crystal; space group; system; method; remark; result
Al3Hf; I4/mmm; free-standing 0.56 nm diameter [110] nanowire, D022 structure, 8 atoms per repeat, as Al6Hf2, 300 K, current along the wire; RPBE on rescaled r2SCAN geometries; "not checked against measurements; partly reconstructed from the ideal cut; functionals differ widely on its moments"; "ballistic conductance (Fermi level shifted by -0.2 eV) 3.72 G₀; ballistic conductance (Fermi level shifted by -0.1 eV) 3.03 G₀; ballistic conductance (Fermi level shifted by +0.1 eV) 2.98 G₀; ballistic conductance (Fermi level shifted by +0.2 eV) 2.55 G₀"
Ti; P63/mmc; free-standing 1.07 nm diameter [0001] nanowire, 24 atoms per repeat, 300 K, current along the wire; PBEsol on rescaled r2SCAN geometries; "not checked against measurements; functionals differ widely on its moments"; "ballistic conductance (Fermi level shifted by -0.2 eV) 9.58 G₀; ballistic conductance (Fermi level shifted by -0.1 eV) 8.53 G₀; ballistic conductance (Fermi level shifted by +0.1 eV) 6.60 G₀; ballistic conductance (Fermi level shifted by +0.2 eV) 10.1 G₀"
Os2Al3; I4/mmm; free-standing 0.75 nm diameter [100] nanowire, longitudinal transport at 300 K, one 10-atom Al6Os4 unit per period; PBEsol on rescaled r2SCAN geometries; "not checked against measurements; functionals differ widely on its moments"; "ballistic conductance (Fermi level shifted by -0.2 eV) 5.76 G₀; ballistic conductance (Fermi level shifted by -0.1 eV) 4.68 G₀; ballistic conductance (Fermi level shifted by +0.1 eV) 5.24 G₀; ballistic conductance (Fermi level shifted by +0.2 eV) 5.63 G₀"
TiSi2; Cmcm; free-standing 1.36 nm diameter [100] nanowire, 36 atoms per repeat, as Ti12Si24, 300 K, current along the wire; r2SCAN; "not checked against measurements; magnetic here, unlike the bulk, perhaps spuriously; functionals differ widely on its moments; its moments gain little, and may vanish with more k-points"; "ballistic conductance 9.24 G₀; ballistic conductance per cross-sectional area 0.495 ×10¹⁵ S/m²; ratio to the bulk's ballistic conductance per area 1.37; ratio to the bulk's conductivity (at the same constant relaxation time) 0.794; share of the ballistic conductance in the majority spin channel 47 %"
tantalum disilicide; P6_222; free-standing 0.82 nm diameter [10-10] nanowire, longitudinal transport at 300 K, one 30-atom Ta10Si20 unit per period; RPBE on rescaled r2SCAN geometries; not checked against measurements; "ballistic conductance 2.77 G₀; ballistic conductance per cross-sectional area 0.402 ×10¹⁵ S/m²; ratio to the bulk's ballistic conductance per area 1.14; ratio to the bulk's conductivity (at the same constant relaxation time) 0.909"